Calculated properties

| compound | symmetry | system | method | result |
|---|---|---|---|---|
| Sr3ZnO | Pm-3m | (100) surface | RPBE | Ead of N using RPBE -0.76 eV |
| Cr₃Ta₁₃ | Amm2, no. 38 | - | r²SCAN | elastic shear modulus 72 GPa; modulus of elasticity 189 GPa |